Calculated properties

| compound | space group | functional | formation energy from the elements [eV/atom] |
|---|---|---|---|
| TlSrF5 | P4/mmm | DFT (r2SCAN) | -2.96 |